Computed values

step AlH₃F* + ZrF₃* → ZrHF₃* + AlH₂F* on ZrAl₃(110) (D0_23 structure, Al-terminated); harmonic transition-state theory on RPBE//rev-vdW-DF2; log10 of the forward rate constant in s⁻¹ (200 °C, per site at unit coverages): 12.2; log10 of the forward rate constant in s⁻¹ (300 °C, per site at unit coverages): 12.4; log10 of the forward rate constant in s⁻¹ (400 °C, per site at unit coverages): 12.5; log10 of the backward rate constant in s⁻¹ (300 °C, per site at unit coverages): 6.8
reaction Pt(MeCp)(CH3)3* + H* → Pt(CH3)3* + MeCpH* on Pt(111), MeCpH: 1-methylcyclopentadiene; harmonic transition-state theory on RPBE//rev-vdW-DF2 (remark: only an estimate, as no saddle converged); log10 of the forward rate constant in s⁻¹ (200 °C, per site at unit coverages): 2.6; log10 of the forward rate constant in s⁻¹ (300 °C, per site at unit coverages): 4.5; log10 of the forward rate constant in s⁻¹ (400 °C, per site at unit coverages): 5.8; log10 of the backward rate constant in s⁻¹ (300 °C, per site at unit coverages): -8.0
the reaction CH3CHCHC* → CH2CHCHC* + H* on Si-terminated hexagonal MoSi2(10-11); harmonic transition-state theory on r2SCAN+rVV10//rev-vdW-DF2 (remark: the same calculation in rev-vdW-DF2 missed its lab check on barriers); log10 of the forward rate constant in s⁻¹ (200 °C): -1.4; log10 of the forward rate constant in s⁻¹ (300 °C): 1.1; log10 of the forward rate constant in s⁻¹ (400 °C): 2.9; log10 of the backward rate constant in s⁻¹ (300 °C, per site at unit coverages): -0.1
the reaction Ir(CH2CHCHCH2)(Cp)* → Ir(CH2CHCCH2)(Cp)* + H* on Ir(111) precovered with 5.6 NH per nm², 1.61 nm² cell; harmonic transition-state theory on RPBE//rev-vdW-DF2 (remark: the layer rearranges into a lower form than its reference; the layer has a lower arrangement that the search missed; counts from the reactant's rearranged layer; the top may be too high, as its layer is in a higher form than the reactant's; the search may have missed a lower arrangement of the layer; may be too fast, as any rise to the separated fragments isn't counted; the reactant is unbound in this method, so this means little); log10 of the forward rate constant in s⁻¹ (200 °C): -3.7; log10 of the forward rate constant in s⁻¹ (300 °C): -0.9; log10 of the forward rate constant in s⁻¹ (400 °C): 1.1
surface reaction Al(CH₃)₂Cl_ads → Al(CH₃)Cl_ads + CH₃_ads over Rh(100); harmonic transition-state theory on rev-vdW-DF2 (remark: this method missed its lab check on barriers; it probably has a faster way to split; the saddle is mainly another motion than the bond's breaking); log10 of the forward rate constant in s⁻¹ (200 °C): 12.5; log10 of the forward rate constant in s⁻¹ (300 °C): 12.5; log10 of the forward rate constant in s⁻¹ (400 °C): 12.5; log10 of the backward rate constant in s⁻¹ (300 °C, per site at unit coverages): 8.6; log10 of the reaction probability per collision from the gas (300 °C): 0.0
the reaction SiH2SiH2* → 2 SiH2* on Sc/Si-terminated ScSi(010) (axes c < a < b); harmonic transition-state theory on optB88-vdW//rev-vdW-DF2 (remark: the same calculation in rev-vdW-DF2 missed its lab check on barriers); log10 of the forward rate constant in s⁻¹ (200 °C): 5.0; log10 of the forward rate constant in s⁻¹ (300 °C): 6.4; log10 of the forward rate constant in s⁻¹ (400 °C): 7.4; log10 of the backward rate constant in s⁻¹ (300 °C, per site at unit coverages): 7.0
the reaction Al(CH3)3I* → Al(CH3)2I* + CH3* on Al/Cu-terminated θ-CuAl2(101); harmonic transition-state theory on r2SCAN+rVV10//rev-vdW-DF2 (remark: the same calculation in rev-vdW-DF2 missed its lab check on barriers); log10 of the forward rate constant in s⁻¹ (200 °C): 2.8; log10 of the forward rate constant in s⁻¹ (300 °C): 4.5; log10 of the forward rate constant in s⁻¹ (400 °C): 5.7
cleavage of CHNH* into HCN* and H* on Al/Cu-terminated η2-CuAl(001) (setting with b shortest and a longest); harmonic transition-state theory on RPBE//rev-vdW-DF2; log10 of the forward rate constant in s⁻¹ (200 °C): -3.7; log10 of the forward rate constant in s⁻¹ (300 °C): -0.7; log10 of the forward rate constant in s⁻¹ (400 °C): 1.4; log10 of the backward rate constant in s⁻¹ (300 °C, per site at unit coverages): 3.5
reaction Al(C2H5)3* → Al(C2H5)2* + C2H5* on Al/Sc-terminated Al3Sc(111) precovered with 2.5 Me-amd per nm², 2.03 nm² cell, Me-amd: N,N'-dimethylacetamidinate; harmonic transition-state theory on optB88-vdW//rev-vdW-DF2 (remark: the same calculation in rev-vdW-DF2 missed its lab check on clean surfaces' barriers; the layer rearranges into a higher form than its reference, and a lower one may exist; may be too fast, as any rise to the separated fragments isn't counted); log10 of the forward rate constant in s⁻¹ (200 °C): 3.5; log10 of the forward rate constant in s⁻¹ (300 °C): 5.1; log10 of the forward rate constant in s⁻¹ (400 °C): 6.3; log10 of the reaction probability per collision from the gas (300 °C, if the layer doesn't block it): -5.4
the reaction H2* → 2 H* on Ru(0001) precovered with 1.9 hfac per nm², 1.59 nm² cell, hfac: hexafluoroacetylacetonate; harmonic transition-state theory on optB88-vdW//rev-vdW-DF2 (remark: the same calculation in rev-vdW-DF2 missed its lab check on clean surfaces' barriers); log10 of the forward rate constant in s⁻¹ (200 °C): 12.8; log10 of the forward rate constant in s⁻¹ (300 °C): 12.9; log10 of the forward rate constant in s⁻¹ (400 °C): 13.0; log10 of the backward rate constant in s⁻¹ (300 °C, per site at unit coverages): 6.7; log10 of the reaction probability per collision from the gas (300 °C, if the layer doesn't block it): 0.0
the reaction SiH2OCH(CH3)2* → SiHOCH(CH3)2* + H* on Si/Ti-terminated C54-TiSi2(131) (axes a < b < c); harmonic transition-state theory on RPBE//rev-vdW-DF2; log10 of the forward rate constant in s⁻¹ (200 °C): 6.2; log10 of the forward rate constant in s⁻¹ (300 °C): 7.5; log10 of the forward rate constant in s⁻¹ (400 °C): 8.4; log10 of the backward rate constant in s⁻¹ (300 °C, per site at unit coverages): 7.8
the reaction SiH3Cl* → SiH3* + Cl* on Si-terminated tetragonal WSi2(112) precovered with 16.9 F per nm², 1.24 nm² cell; harmonic transition-state theory on r2SCAN+rVV10//rev-vdW-DF2 (remark: the same calculation in rev-vdW-DF2 missed its lab check on clean surfaces' barriers; the surface itself rearranges; the layer has a lower arrangement that the search missed; the layer rearranges into a higher form than its reference, and a lower one may exist; may include a further rebuilding of the surface); log10 of the forward rate constant in s⁻¹ (200 °C): -33.8; log10 of the forward rate constant in s⁻¹ (300 °C): -25.9; log10 of the forward rate constant in s⁻¹ (400 °C): -20.4
Co(CO)₄* → Co(CO)₃* + CO* on the (100) face of CoSi, Co/Si-terminated, with 12.8 H nm⁻² preadsorbed, 1.17 nm² cell; harmonic transition-state theory on optB88-vdW//rev-vdW-DF2 (remark: the same calculation in rev-vdW-DF2 missed its lab check on clean surfaces' barriers; the layer rearranges into a higher form than its reference, and a lower one may exist; it may split as it lands; may be too fast, as any rise to the separated fragments isn't counted; further bonds break past the saddle); log10 of the forward rate constant in s⁻¹ (200 °C): 11.8; log10 of the forward rate constant in s⁻¹ (300 °C): 12.2; log10 of the forward rate constant in s⁻¹ (400 °C): 12.4
the reaction Si2Cl6* → 2 SiCl3* on Si-terminated NbSi2(10-12) precovered with 3.9 Si per nm², 1.53 nm² cell; harmonic transition-state theory on optB88-vdW//rev-vdW-DF2 (remark: the same calculation in rev-vdW-DF2 missed its lab check on clean surfaces' barriers; the search may have missed a lower arrangement of the layer; DFT didn't follow the whole path); log10 of the forward rate constant in s⁻¹ (200 °C): 8.0; log10 of the forward rate constant in s⁻¹ (300 °C): 8.7; log10 of the forward rate constant in s⁻¹ (400 °C): 9.2; log10 of the reaction probability per collision from the gas (300 °C): -2.1
Langmuir–Hinshelwood step Co(tmeda)Cl₂* + Al* → Co(tmeda)Cl* + AlCl* on Co(0001), tmeda: tetramethylethylenediamine; harmonic transition-state theory on RPBE//rev-vdW-DF2 (remark: a bond is so stretched that an adsorbate may be little more than its pieces; only an estimate, as no saddle converged); log10 of the forward rate constant in s⁻¹ (200 °C, per site at unit coverages): 12.8; log10 of the forward rate constant in s⁻¹ (300 °C, per site at unit coverages): 12.9; log10 of the forward rate constant in s⁻¹ (400 °C, per site at unit coverages): 12.9
hydrogenation of hfac* by H₂O₂* to hfacH* and OOH* on Cu(111), Hhfac: hexafluoroacetylacetone (enol), hfac: hexafluoroacetylacetonate; harmonic transition-state theory on r2SCAN+rVV10//rev-vdW-DF2 (remark: the same calculation in rev-vdW-DF2 missed its lab check on barriers; a lower minimum lies just before the saddle); log10 of the forward rate constant in s⁻¹ (200 °C, per site at unit coverages): 9.7; log10 of the forward rate constant in s⁻¹ (300 °C, per site at unit coverages): 10.0; log10 of the forward rate constant in s⁻¹ (400 °C, per site at unit coverages): 10.3